{"compound": "Sn_W-V_S defect pair in a free-standing 2H-WS2 monolayer", "method": "r2SCAN+rVV10+SOC", "remark": "such values missed their lab check", "(1+/0) level relative to the valence band maximum [eV]": -0.12, "(1+/0) level's depth below the conduction band minimum [eV]": 1.83, "ε(+1/0) − E_vac [eV]": -5.85, "(0/1-) level relative to the valence band maximum [eV]": 0.78, "(0/1-) level's depth below the conduction band minimum [eV]": 0.93, "ε(0/-1) − E_vac [eV]": -4.95}
{"compound": "CaCu5-type Cu5Y", "space_group": "P6/mmm", "method": "RPBE", "remark": "not checked against measurements", "λ_e-ph": 0.253, "electron–phonon transport coupling parameter λ_tr for current along a": 0.249, "transport electron-phonon coupling strength λ_tr for current along c": 0.286, "logarithmic mean phonon energy, ω_log [meV]": 12.9}
{"compound": "P42/mnm SnO2 with [W_Sn] = 1.7×10²¹ cm⁻³ (6.25% of Sn sites)", "system": "without spin-orbit coupling, periodic arrangement of neutral dopant atoms, undoped bulk r2SCAN cell dimensions", "method": "TASK on r2SCAN geometries", "remark": "not checked against measurements; dopant states pin the Fermi level, so the carrier count is an estimate", "magnetic moment per dopant atom [μ_B]": 1.76, "local spin moment m_W [μ_B]": 1.46, "magnetic moment on the ligands of W [μ_B]": -0.15}
{"compound": "iridium (Ir)", "space_group": "Fm-3m", "system": "freestanding (110) thin film (t = 1.36 nm), at 300 K, for charge transport in the [001] direction in a slab of 10 atomic planes", "method": "PBEsol + non-self-consistent spin-orbit coupling on rescaled r2SCAN geometries", "remark": "not checked against measurements", "ballistic conductance per width G/W at -0.2 eV relative to the Fermi level [G₀/nm]": 16.3, "ballistic conductance per width G/W at -0.1 eV relative to the Fermi level [G₀/nm]": 17.5, "ballistic conductance per width G/W at +0.1 eV relative to the Fermi level [G₀/nm]": 18.3, "ballistic conductance per width G/W at +0.2 eV relative to the Fermi level [G₀/nm]": 18.2}